First-principles data

r²SCAN gives Li4OsH6 (No. 167) (at 300 K) a four-phonon percentage of the total scattering rate of heat-carrying phonons of 20.

r²SCAN predicts that NaZn(CO3)(OH) (No. 7) (at 300 K) has a four-phonon percentage of the total scattering rate of heat-carrying phonons of 12 and a tunnelling contribution as a percentage of thermal conductivity of 18.

r²SCAN gives Sr2BN2I (No. 11) (at 600 K) a four-phonon percentage of the total scattering rate of heat-carrying phonons of 14 and a tunnelling contribution as a percentage of thermal conductivity of 21.

r²SCAN+U predicts that LaMn3Ga4O12 (No. 204) (at 600 K) has a four-phonon percentage of the total scattering rate of heat-carrying phonons of 9 and a tunnelling contribution as a percentage of thermal conductivity of 17.

r²SCAN+rVV10 predicts that Pd(SO4)2 (C2/m) (at 300 K) has a four-phonon percentage of the total scattering rate of heat-carrying phonons of 10 and a tunnelling contribution as a percentage of thermal conductivity of 3.

r²SCAN gives BC8 silicon (at 600 K) a four-phonon percentage of the total scattering rate of heat-carrying phonons of 12.

r²SCAN gives SnO(SO4) (C2/c) (at 300 K) a four-phonon percentage of the total scattering rate of heat-carrying phonons of 14 and a tunnelling contribution as a percentage of thermal conductivity of 8.

r²SCAN gives α-copper(II) pyrophosphate (at 300 K) a four-phonon percentage of the total scattering rate of heat-carrying phonons of 14 and a tunnelling contribution as a percentage of thermal conductivity of 12.

r²SCAN predicts that dithorium oxide phosphate (No. 64) (at 300 K) has a four-phonon percentage of the total scattering rate of heat-carrying phonons of 13 and a tunnelling contribution as a percentage of thermal conductivity of 10.

r²SCAN predicts that SnO(SeO3) (No. 46) (at 300 K) has a four-phonon percentage of the total scattering rate of heat-carrying phonons of 22 and a tunnelling contribution as a percentage of thermal conductivity of 11.

r²SCAN predicts that Rb2CuV2O4(PO4)2 (No. 14) (at 300 K) has a four-phonon percentage of the total scattering rate of heat-carrying phonons of 15 and a tunnelling contribution as a percentage of thermal conductivity of 36.

r²SCAN+U gives A-site-ordered perovskite DyCu3Fe4O12 (at 300 K) a four-phonon percentage of the total scattering rate of heat-carrying phonons of 12 and a tunnelling contribution as a percentage of thermal conductivity of 19.

r²SCAN predicts that silver zinc phosphate (No. 14) (at 300 K) has a four-phonon percentage of the total scattering rate of heat-carrying phonons of 12 and a tunnelling contribution as a percentage of thermal conductivity of 33.

r²SCAN predicts that Ag6SiO4(SO4) (No. 141) (at 300 K) has a four-phonon percentage of the total scattering rate of heat-carrying phonons of 14.

r²SCAN gives potassium lanthanum tetraphosphate (No. 4) (at 300 K) a four-phonon percentage of the total scattering rate of heat-carrying phonons of 11 and a tunnelling contribution as a percentage of thermal conductivity of 33.

r²SCAN gives BaAu2(SO4)4 (C2/m) (at 600 K) a four-phonon percentage of the total scattering rate of heat-carrying phonons of 18 and a tunnelling contribution as a percentage of thermal conductivity of 24.